First-principles data

non-crystalline In-Ga oxide of metal composition In:Ga = 1:2, In atom (neighbours O at 2.05, 2.10, 2.12, 2.19 and 2.28 Å; nearest metal Ga at 3.05 Å; 2.29 Å from the defect) at an O vacancy with one H 3.7 Å away (charge 0; as H on metal; the missing O was bonded to 3 Ga; the metals nearest to the vacant site are Ga at 1.7 Å, In at 2.2 Å, In at 2.3 Å, In at 3.0 Å and Ga at 3.4 Å) by DFT (r2SCAN) (remark: not checked against measurements; a learned potential made the glass; this method's Ga and In couplings were 30 to 70% too small in two measured radicals; the isotropic part lacks core polarization; this form is never the stable one in HSE06) → isotropic hyperfine parameter a for In-115 186 MHz, A_min(¹¹⁵In) (hyperfine principal value of smallest magnitude) 176 MHz, ¹¹⁵In hyperfine coupling tensor principal component (intermediate in magnitude) 178 MHz, ¹¹⁵In hyperfine coupling tensor principal component (largest in magnitude) 204 MHz
N vacancy in the vicinity of the a-Si3N4/a-Al2O3 interface, 4.1 Å from interface 2 in a-Si3N4, coordinated by 2 Si by TASK (remark: one site in one model; its rebonding leaves an atom further out short of a bond; not converged with the cell's size; the same calculation in HSE06 missed its lab check) → effective correlation energy U_eff at charge state +2 -0.54 eV
non-crystalline In-Zn oxide of metal composition In:Zn = 1:5, O atom (bonded to 2 In and 1 Zn; 3.61 Å from the defect) at interstitial H (charge +1; as a hydroxyl; nearest metals Zn at 2.4 Å, Zn at 2.4 Å, Zn at 2.5 Å, Zn at 2.8 Å and Zn at 2.8 Å) by HSE06 on r²SCAN geometries (remark: such values missed their lab check; a learned potential made the glass) → C_Q (e²qQ/h) of ¹⁷O 5.20 MHz
gaseous AlMe(OEt), name: ethoxo(methyl)aluminium by binary-encounter-Bethe (BEB) theory on G0W0 levels//ωB97X-D3(BJ) (remark: not checked against measurements) → σ_ion (total, electron impact, 50 eV) 13.8 Å², σ_ion (total, electron impact, 70 eV) 14.4 Å², σ_ion (total, electron impact, 100 eV) 13.8 Å², σ_ion (total, electron impact, 200 eV) 10.8 Å², σ_ion (total, electron impact, 500 eV) 6.28 Å², σ_ion (total, electron impact, 1000 eV) 3.79 Å²
ZnTe (F-43m) with Br on 3.12% of the Te sites (5.6×10²⁰ cm⁻³), periodic array of neutral dopants, at the undoped r2SCAN+rVV10 lattice, no spin-orbit coupling by TASK on r²SCAN geometries (remark: not checked against measurements; the Fermi level is uncertain; the sampled k-points may miss some valleys) → penetration of the Fermi level into the conduction band 0.636 eV
the aqueous cleavage of the Sc-O bond of ScCl2(H2O)-OSc(OH)2(H2O) (a cluster model of Sc2O3) by HCl, 3 further explicit waters, etchant at 1 mol/L, its parts already together, a path on which the metal first binds the new group by PBE0-D3(BJ)/SMD//B3LYP-D4 (remark: this method missed its lab check; includes the metal's uptake of water; the metal may hold too few waters; forms with a further bridge, which can be much lower, were left out) → G(reactant complex) − G(separated reactants) at 25 °C -101.8 kJ/mol, Gibbs free energy of the first transition state (Sc-Cl bond formation) relative to the separated reactants at 25 °C -83.7 kJ/mol, relative free energy of the pre-cleavage intermediate carrying a new non-aqua ligand on the metal (25 °C, sum of isolated reactants set to zero) -118.5 kJ/mol, G_rel(TS2) at 25 °C (Sc–O bond rupture, isolated reactants = 0) -66.7 kJ/mol, product-complex free energy at 25 °C, referenced to the free reactants -91.9 kJ/mol
single Bi atom adsorbed on Au(111) by transition-state theory on RPBE with r²SCAN+rVV10's prefactor (remark: the same calculation in r2SCAN+rVV10 missed its lab check on barriers; only a scale, as the barrier is under 3 kT) → hopping rate per path in the easiest direction at 400 °C 1.3e+11 s⁻¹
non-crystalline In-Zn oxide of metal composition In:Zn = 2:1, O atom (bonded to 3 In and 1 Zn; 3.47 Å from the defect) at interstitial H (charge -1; as a hydroxyl; nearest metals In at 2.4 Å, In at 2.5 Å, Zn at 2.6 Å, In at 2.7 Å and In at 2.8 Å) by DFT (r2SCAN) (remark: such values missed their lab check; a learned potential made the glass; it may ionize in a larger cell; metals trap two of the electrons, and in HSE06 such forms are almost never as stable as charge +1; includes a lasting rearrangement of the glass) → C_Q (e²qQ/h) of ¹⁷O 2.78 MHz, asymmetry parameter η of the electric field gradient tensor 0.75
cubic boron arsenide, He_i diffusion, path: the lowest for long-range travel, charge 0 by DFT (PBEsol) (remark: not checked against measurements) → migration barrier 1.22 eV, migration volume ΔVm = ∂Em/∂P 2.2 Å3, strain derivative of the migration barrier for biaxial strain in the (001) plane (tensile positive) -29 meV/%, min. dE_m/dε over orientations (uniaxial stress ∥ [110], tensile ε > 0) -47 meV/%, maximum strain derivative of the migration barrier over orientations, uniaxial stress along [110] (tensile strain positive) 18 meV/%
θ-alumina [C2/m, no. 12], defect pair of substitutional magnesium on the aluminum site and substitutional silicon on the aluminum site, charge -1, spin 1/2, on the Al site with 4 O at a mean 1.77 Å and the Al site with 6 O at a mean 1.93 Å, about C1 symmetry, nucleus: Mg with 6 O at 2.00 to 2.13 Å, part of the defect, 3.36 Å from the atom with the most spin by r²SCAN on HSE06 geometries (remark: this charge is never the stable one; the isotropic part lacks core polarization) → ²⁵Mg Fermi contact term a_iso -0.11 MHz, b(²⁵Mg) = (A∥ − a)/2 -0.05 MHz
AlN(0001), with three F for every four top Al atoms, recoil ejection of AlF2 from the surface, kick along the outward normal to the group AlF2 as a whole with ligands that it shared with its neighbours, which has 3 Al-N and 2 F-Al bonds to the surface and whose Al lies 1.69 Å below the highest atom, 1.00 nm² cell at 0 K, one trajectory after a recoil of 18.94 eV by r²SCAN molecular dynamics → peak force opposing AlF2 ejection 8.48 eV/Å, upward displacement of the AlF2 at maximum restoring force 0.710 Å, ejection angle from the surface normal as the AlF2 clears the surface 14 degrees, in-plane translational energy of AlF2 on leaving the surface 0.09 eV, kinetic energy of AlF2 in its center-of-mass frame as it clears the surface 1.51 eV, total kinetic energy of the slab atoms at the moment the AlF2 comes clear 2.01 eV
interstitial H near the Si(001)/Al2O3 interface, Al2O3 on the lower Si(001) face, interface 2, 7.9 Å into the Si, bonded to 2 Si for q = +1, to 1 Si for q = -1 by HISS (remark: one site in one model; a metastable level in HSE06; its depth differs with its charge; the same calculation in HSE06 missed its lab check) → (+1/0) charge transition level above the Si VBM 1.14 eV
bare β-Mo2N(001), recoil ejection of N from the surface, outward normal impulse on an outermost nitrogen atom bound to the surface via 5 molybdenum neighbors, 1.44 nm² simulation cell at 0 K by r²SCAN+rVV10 on r²SCAN geometries (remark: not checked against measurements) → vertical dissociation energy for removing a neutral nitrogen atom at fixed geometry 8.39 eV
Si0.5Ge0.5(100) fully covered by OH–Si–Ge–H dimers, with the adsorbates on alternating sides of the row, etch step (*GeH)(*Si)2Si(OH) + H2O(g) + H2O(g) → (*GeH)(*Si)Si(OH)2 + *SiH + H2O(g) (H2O breaking the Si-Si back bond, with a second H2O as the proton's relay), reactant geometry at Si: r(Si–O) = 1.66, r(Si–Si) = 2.35 and 2.36, r(Si–Ge) = 2.47 Å, scissile bond 2.36 Å, A_cell = 1.22 nm² by transition-state theory on HSE06-D3(BJ)//r²SCAN+rVV10 with a ωB97M-V cluster correction (remark: r2SCAN+rVV10 missed its lab check on barriers; one random arrangement of the alloy) → decadic logarithm of the barrier-crossing rate constant in s⁻¹ from the adsorbed state at 25 °C -19.8, decadic logarithm of the barrier-crossing rate constant in s⁻¹ from the adsorbed state at 250 °C -6.8, decadic logarithm of the barrier-crossing rate constant in s⁻¹ from the adsorbed state at 600 °C 0.1
hydroxyl-covered monoclinic HfO2(-111) with OH densities of 2.3 nm⁻² (terminal) and 2.3 nm⁻² (bridging), C atom (bonded to H, O and 2 C; one of 4 alike) of intact adsorbed Ti(OiPr)4, adsorbed at a surface density of 0.57 × 10¹⁴ per cm² by r²SCAN on r²SCAN+rVV10 geometries → Bader charge on C in the ground state 0.53 e, Bader atomic charge q(C) in the core-hole final state, hole charge counted -0.53 e, gain in QTAIM electron population of the adsorbate due to the core hole (exaggerates the charge transfer) 0.14, peak-to-peak variation of the initial-state carbon 1s shift among like atoms 0.35 eV
perovskite SrZrO3 with 2 substitutional Bi_Sr and 1 V_Sr in 8 formula units, unstressed, most stable arrangement identified, Pm space group, pseudo-cubic notation with a ≤ b ≤ c by DFT (PBEsol) (remark: the same calculation in PBEsol on the r2SCAN+rVV10 structure missed its lab check) → aa component of the electronic dielectric tensor 5.16, b-axis optical permittivity 4.86, c-axis electronic dielectric constant 5.01